Computed values

orthorhombic YRuPd in Imma; optB88-vdW; calculated band gap 0.0 eV
rhombohedral Ru₃NiCo₃ in R3m; PET-OMat-S (machine-learned potential); lowest optical phonon at the zone centre (negative if imaginary) 64.79 cm⁻¹
trigonal TaNb₂S₃Se₃ in P3m1; HSE06+D3(BJ) (remark: doubtful: it includes the strain energy of another functional's geometry); energy of formation -1.0 eV per atom
monoclinic Cs₂Ca₂H₂Cl₃F in C2/m; GGA-PBEsol; energy relative to the Fmmm order -0.690 meV/atom
PbTl2MoWO8 in R3m; r²SCAN (remark: doubtful); hole mass (harmonic mean over directions) 1.672 m_e
tetragonal La₄SbS₇ in P4̄m2; GAM; density of states within about 0.4 eV of the Fermi level 0.256 states/eV per atom
PtCuGaIn in F-43m; LDA; density of states within about 0.2 eV of the Fermi level 0.252 states/eV per atom; mean Fermi velocity 10.37 10⁵ m/s
monoclinic C₈H₂₄In₂N₂ in P2₁/c; r2SCAN+D4; calculated band gap 4.6 eV
tetragonal MgNi₅Sn in P4/mmm; r²SCAN; density of states within about 0.2 eV of the Fermi level 1.049 states/eV per atom; shear modulus (Hill average) 45.96 GPa; Young's modulus (Hill average) 124.6 GPa; elastic constant C11 160.2 GPa; elastic constant C12 140.5 GPa; elastic constant C13 120.5 GPa
hexagonal ordered ScP₀.₅As₀.₅ in P6₃/mmc; HSE06; density of states within about 0.2 eV of the Fermi level 0.099 states/eV per atom; shear modulus (Hill average) 67.30 GPa; Young's modulus (Hill average) 164.3 GPa; elastic constant C11 172.6 GPa; elastic constant C12 54.06 GPa; elastic constant C13 59.03 GPa
rhombohedral Mg₃Hg₄STe₆ in R3m; r²SCAN; hole mass (harmonic mean over directions) 0.140 m_e
Mg4ZnSe2Te3 in Cm; GGA-PBEsol; calculated band gap 1.5 eV